Calculated properties

compound	symmetry	method	remark	energy of mixing from CuAlSTe and CuAlSSe in the Cc structure [meV/atom]
triclinic Cu2Al2S2TeSe	P1, #1	HSE06 hybrid DFT	doubtful: it includes the strain energy of another functional's geometry	8.305